BaHfSb2O8 [#12], +0.75% biaxial strain in the (001) plane | DFT-LDA | electron effective mass 0.45 m_0
RbIBr2 [#166] | DFT-LDA | electron effective mass 0.74 m_0